First-principles data

When a C atom (in C8H24GeO2SbSi2; bonded to 3 H and Si; one of 6 alike) of the adsorbed product of the step O-Ge(OMe)3* + Sb(SiMe3)3 → O-Ge(OMe)2(Sb(SiMe3)2)* + SiMe3(OMe) (earlier: Ge(OMe)4 binds at O-H and loses OMe as MeOH) on α-cristobalite SiO2(101) with 4.9 single silanols per nm² (coverage 0.61 per nm²) is calculated with PBEsol ΔSCF on r²SCAN+rVV10 geometries (remark: its lab check passed, but had no case like this; the product may have lower forms; less sure, as electrons probably drifted into a level that the hole pulls down), the binding energy E<sub>b</sub> of the carbon 1s level with respect to the vacuum level of the surface without adsorbates (calibrated to one measured line) is 289.72 eV.
We ran HSE06 ΔSCF on r²SCAN+rVV10 geometries on a C atom (bonded to 3 H and N; one of 4 alike) of intact adsorbed SiMe2(NMe2)2 on monoclinic HfO<sub>2</sub> with a fluorinated (001) face carrying bridging fluorine at an areal density of 7.6 nm⁻² (adsorbed at a surface density of 0.95 × 10¹⁴ per cm²) (remark: its lab check passed, but had no case like this; one of several forms of this termination; the surface is metastable, as it has a lower form) and found that its binding energy E<sub>b</sub> of the carbon 1s level with respect to the vacuum level of the surface without adsorbates (calibrated to one measured line) is 291.34 eV.
When a C atom (bonded to 3 H, and to Ti of the surface) of intact adsorbed CH3 on pristine TiN(100) (adsorbed at a surface density of 0.86 × 10¹⁴ per cm²) is calculated with RPBE ΔSCF on r²SCAN+rVV10 geometries (remark: its lab check passed, but had no case like this; the hole is probably overscreened in this small cell), the C 1s BE (vs. E<sub>F</sub>, one-point calibration to experiment) is 283.17 eV.
We ran r²SCAN ΔSCF on r²SCAN+rVV10 geometries on a C atom (in CH3; bonded to 3 H, and to Al of the surface) of reacted InMe3 (split into C2H6In (on O) and CH3 (on Al)) on bare amorphous Al2O3 (coverage 0.90 per nm²) (remark: its lab check passed, but had no case like this; one small patch, and a learned potential made the glass; other products may be lower) and found that its binding energy E<sub>b</sub> of the carbon 1s level with respect to the vacuum level of the surface without adsorbates (calibrated to one measured line) is 289.02 eV.
When a C atom (in C2H5S; bonded to 2 H, C and S) of reacted EtSH (split into C2H5S (on C) and H (on C)) on bare (100) face of diamond, reconstructed 2×1 with symmetric dimers (adsorbed at a surface density of 0.99 × 10¹⁴ per cm²) is calculated with HSE06 ΔSCF on r²SCAN+rVV10 geometries (remark: its lab check passed, but had no case like this; other products may be lower), the binding energy E<sub>b</sub> of the carbon 1s level with respect to the vacuum level of the surface without adsorbates (calibrated to one measured line) is 290.55 eV and the XPS chemical shift of C 1s from the substrate component is -0.45 eV.
We ran r²SCAN ΔSCF on r²SCAN+rVV10 geometries on a C atom (bonded to 3 H and Al) of intact adsorbed AlMe2(OiPr) on clean NiSi(010) slab (Miller indices referred to the Pnma cell with b shortest) (adsorbed at a surface density of 0.44 × 10¹⁴ per cm²) (remark: its lab check passed, but had no case like this; the thin slab distorts; the surface is metastable, as it has a lower form; at best metastable, as a reacted form is lower) and found that its C 1s BE (vs. E<sub>F</sub>, one-point calibration to experiment) is 283.43 eV.
When a C atom (bonded to 2 H and 2 C; one of 2 alike) of intact adsorbed Ru(EtCp)2 on ZrO<sub>2</sub>(-111) (monoclinic, hydroxylated, bridging OH at 4.5 nm⁻²) (adsorbed at a surface density of 0.75 × 10¹⁴ per cm²) is calculated with PBEsol ΔSCF on r²SCAN+rVV10 geometries (remark: its lab check passed, but had no case like this), the binding energy E<sub>b</sub> of the carbon 1s level with respect to the vacuum level of the surface without adsorbates (calibrated to one measured line) is 289.92 eV.
When a C atom (in C6H15InN; bonded to 3 H and N; one of 2 alike) of the adsorbed product of the step O-H* + InMe2(dmp) → O-InMe(dmp)* + CH4 (dmp = 3-dimethylaminopropyl) on hydroxylated wurtzite ZnO(0001) (5.6 bridging OH/nm²) (adsorbed at a surface density of 0.92 × 10¹⁴ per cm²) is calculated with r²SCAN ΔSCF on r²SCAN+rVV10 geometries (remark: its lab check passed, but had no case like this; the slab has an unscreened polarization field; the slab's own field lowers the top's lines by roughly 0.2 eV against the substrate's; the product may have lower forms), the binding energy E<sub>b</sub> of the carbon 1s level with respect to the vacuum level of the surface without adsorbates (calibrated to one measured line) is 289.38 eV.
We ran PBEsol ΔSCF on r²SCAN+rVV10 geometries on a C atom (bonded to 3 H and C; one of 2 alike) of intact adsorbed ZnEt2 on β-Si3N4(10-10) with 4.5 NH2 and 4.5 NH per nm² (coverage 0.76 per nm²) (remark: its lab check passed, but had no case like this) and found that its binding energy E<sub>b</sub> of the carbon 1s level with respect to the vacuum level of the surface without adsorbates (calibrated to one measured line) is 288.63 eV.
We ran RPBE ΔSCF on r²SCAN+rVV10 geometries on a C atom (in C2H5Zn; bonded to 2 H, C and Zn) of the adsorbed product of the step ZnEt2 → ZnEt* + Et* on bare Cu(110) (coverage 0.93 per nm²) (remark: its lab check passed, but had no case like this; the product may have lower forms) and found that its C 1s BE (vs. E<sub>F</sub>, one-point calibration to experiment) is 283.09 eV.
When a C atom (in C4H13N2OTi; bonded to 3 H and N; C-N 1.44 Å; one of 2 alike) of the adsorbed product of the step O-Ti(NMe2)3* + H2O → O-Ti(NMe2)2(OH)* + HNMe2 (earlier: Ti(NMe2)4 binds at O-H and loses NMe2 as HNMe2) on OH-terminated amorphous Ta<sub>2</sub>O<sub>5</sub> (4.7 OH nm⁻²) (adsorbed at a surface density of 0.79 × 10¹⁴ per cm²) is calculated with PBEsol ΔSCF on r²SCAN+rVV10 geometries (remark: its lab check passed, but had no case like this; one small patch, and a learned potential made the glass; the surface is metastable, as it has a lower form; the product may have lower forms), the binding energy E<sub>b</sub> of the carbon 1s level with respect to the vacuum level of the surface without adsorbates (calibrated to one measured line) is 290.53 eV.
When a C atom (in C2H6Al; bonded to 3 H and Al; C-Al 1.98 Å) of the adsorbed product of the step AlMe3 → AlMe2* + Me* on bare rutile TiO2(110) (coverage 0.87 per nm²) is calculated with HSE06 ΔSCF on r²SCAN+rVV10 geometries (remark: its lab check passed, but had no case like this; the product may have lower forms), the binding energy E<sub>b</sub> of the carbon 1s level with respect to the vacuum level of the surface without adsorbates (calibrated to one measured line) is 288.78 eV.
When a C atom (in C5H2F6O2; bonded to O and 2 C, and to Si of the surface) of reacted hexafluoroacetylacetone (enol) (inserted into a surface Si-Si bond) on F-terminated Si(100)-(2×1) (one F per dimer atom) (adsorbed at a surface density of 0.85 × 10¹⁴ per cm²) is calculated with PBEsol ΔSCF on r²SCAN+rVV10 geometries (remark: its lab check passed, but had no case like this; other products may be lower), the binding energy E<sub>b</sub> of the carbon 1s level with respect to the vacuum level of the surface without adsorbates (calibrated to one measured line) is 292.77 eV.
We ran PBEsol ΔSCF on r²SCAN+rVV10 geometries on a C atom (bonded to H, 2 C and Co, and to Rh of the surface) of intact adsorbed CoCp2 on clean (111) surface of rhodium (adsorbed at a surface density of 1.01 × 10¹⁴ per cm²) (remark: its lab check passed, but had no case like this; partly dissociated, with a bond stretched by over 18%; includes a rearrangement of the slab) and found that its C 1s BE (vs. E<sub>F</sub>, one-point calibration to experiment) is 284.48 eV.
When a C atom (in C4H10O3P; bonded to 2 H and 2 C; one of 2 alike) of reacted BuPO3H2 (split into C4H10O3P (on Mo) and H (on O)) on Mo(110), with half a layer of O in threefold hollows (2×1) (coverage 0.55 per nm²) is calculated with RPBE ΔSCF on r²SCAN+rVV10 geometries (remark: its lab check passed, but had no case like this; other products may be lower), the C 1s BE (vs. E<sub>F</sub>, one-point calibration to experiment) is 285.25 eV.
When a C atom (bonded to 2 H, C and Ru, and to Ru of the surface) of intact adsorbed (2,4-dimethylpentadienyl)(ethylcyclopentadienyl)ruthenium on pristine RuAl(110) (adsorbed at a surface density of 1.00 × 10¹⁴ per cm²) is calculated with r²SCAN ΔSCF on r²SCAN+rVV10 geometries (remark: its lab check passed, but had no case like this; partly dissociated, with a bond stretched by over 18%), the C 1s BE (vs. E<sub>F</sub>, one-point calibration to experiment) is 284.23 eV.
When a C atom (bonded to 3 H and C; C-C 1.51 Å) of intact adsorbed acetylacetone (enol) on bare Pt(111) (coverage 0.94 per nm²) is calculated with r²SCAN ΔSCF on r²SCAN+rVV10 geometries (remark: its lab check passed, but had no case like this), the C 1s BE (vs. E<sub>F</sub>, one-point calibration to experiment) is 284.05 eV.
We ran RPBE ΔSCF on r²SCAN+rVV10 geometries on a C atom (bonded to 3 H and C; one of 4 alike) of intact adsorbed SiH2(NEt2)2 on bare Ru(0001) (coverage 0.63 per nm²) (remark: its lab check passed, but had no case like this; at best metastable, as a reacted form is lower) and found that its C 1s BE (vs. E<sub>F</sub>, one-point calibration to experiment) is 284.19 eV.
We ran PBEsol ΔSCF on r²SCAN+rVV10 geometries on a C atom (bonded to 3 H and Al) of intact adsorbed AlMeCl2 on adsorbate-free (111) surface of CoSi<sub>2</sub> with Si/Co/Si as its top three atomic layers (adsorbed at a surface density of 0.91 × 10¹⁴ per cm²) (remark: its lab check passed, but had no case like this; at best metastable, as a reacted form is lower) and found that its C 1s BE (vs. E<sub>F</sub>, one-point calibration to experiment) is 283.21 eV.